DFT results

compound, system, functional, remark, thermodynamic energy threshold E_thr at 0 K [eV]
the gas-phase ion-pair formation e⁻ + MnBr(CO)4 → MnBr(CO)3⁻ + CO⁺ + e⁻, -, PBE0-D3(BJ)//ωB97X-D3(BJ), not checked against measurements; the double hybrid and the other functionals disagree, 12.91
the gas-phase dissociative electron attachment e⁻ + GaMe2(OSiH3) → GaMe2 + SiH3O⁻, -, PBE0-D3(BJ)//ωB97X-D3(BJ), not checked against measurements, 1.67
gas-phase dissociative electron attachment e⁻ + AsH2(NHtBu) → AsH(NHtBu) + H⁻, -, r2SCAN-D4//ωB97X-D3(BJ), not checked against measurements, 2.05
gas-phase dissociative ionization e⁻ + TiCl3(OMe) → TiCl3⁺ + OCH3 + 2 e⁻, -, ωB97M-V//ωB97X-D3(BJ), not checked against measurements, 12.99
gas-phase dissociative electron attachment e⁻ + GeF4(NHMe2) → GeF4⁻ + HNMe2, -, ωB97M-V//ωB97X-D3(BJ), not checked against measurements, -0.51
the gas-phase dissociative ionization e⁻ + CH3CHF2 → CH3CHF + F⁺ + 2 e⁻, "parent molecule: 1,1-difluoroethane", PBE0-D3(BJ)//ωB97X-D3(BJ), -, 22.45
electron-induced dipolar dissociation of gaseous BCl(NH2)2 into Cl⁻ and B(NH2)2⁺, -, B2GP-PLYP-D3(BJ)//ωB97X-D3(BJ), not checked against measurements, 7.50
gas-phase dissociative electron attachment e⁻ + MoCl(NMe2) → MoCl⁻ + NMe2, -, B2GP-PLYP-D3(BJ)//ωB97X-D3(BJ), not checked against measurements; a ground state's spin is unsure, 2.07
electron-induced dipolar dissociation of gaseous InFCl into Cl⁻ and InF⁺, -, B2GP-PLYP-D3(BJ)//ωB97X-D3(BJ), not checked against measurements, 8.18
gas-phase dissociative ionization e⁻ + SnMe3(vinyl) → SnMe3⁺ + C2H3 + 2 e⁻, -, CCSD(T)//ωB97X-D3(BJ), not checked against measurements, 9.73
Cl atom elimination from InHFCl upon gas-phase electron capture to leave the InHF⁻ anion, -, CCSD(T)//ωB97X-D3(BJ), not checked against measurements, 1.88
the gas-phase dissociative ionization e⁻ + Mo(NtBu)2Me → Mo(NtBu)2⁺ + CH3 + 2 e⁻, -, B2GP-PLYP-D3(BJ)//ωB97X-D3(BJ), not checked against measurements; spin-contaminated, 9.51
gas-phase dissociative ionization e⁻ + InH2(NEt2) → InH(NEt2) + H⁺ + 2 e⁻, -, PBE0-D3(BJ)//ωB97X-D3(BJ), not checked against measurements, 16.53
gas-phase ion-pair formation e⁻ + SiF2(NEt2) → SiF2⁻ + NEt2⁺ (rearranged) + e⁻, -, ωB97M-V//ωB97X-D3(BJ), not checked against measurements, 6.71
electron-induced dipolar dissociation of gaseous CHF3 into F⁻ and CHF2⁺, -, ωB97M-V//ωB97X-D3(BJ), not checked against measurements, 10.70
gas-phase dissociative electron attachment e⁻ + PbMe4 → PbMe3 + CH3⁻, -, ωB97M-V//ωB97X-D3(BJ), not checked against measurements, 2.42